1. TaNbRe2 (Fm-3m): DFT (PBEsol) bulk modulus B_0 295 GPa
2. Ba4O(O2)3 (C2/m): r2SCAN meta-GGA bulk modulus B_0 72 GPa
3. Sc3Ni7B2 (P6_3/mmc): r2SCAN meta-GGA bulk modulus B_0 172 GPa
4. PdO2 (Pnnm): r²SCAN+rVV10 bulk modulus B_0 103 GPa
5. KAg23Ni7InF48 (P1): r²SCAN+U bulk modulus B_0 72 GPa
6. BiAlSn6O16 (C2/m): r2SCAN meta-GGA bulk modulus B_0 195 GPa
7. BiSc3O6 (Ia-3): r2SCAN meta-GGA bulk modulus B_0 167 GPa
8. α-AgVO3 (C2/c): r²SCAN+rVV10 bulk modulus B_0 65 GPa
9. GaRh3O6 (R3): r2SCAN meta-GGA bulk modulus B_0 244 GPa
10. Na2ScSbTe4 (P2/m): r²SCAN+rVV10 bulk modulus B_0 35 GPa
11. Lu6Hf3N10 (C2/m): r2SCAN meta-GGA bulk modulus B_0 191 GPa
12. CsCu6O8 (P42/nmc): r2SCAN meta-GGA bulk modulus B_0 19 GPa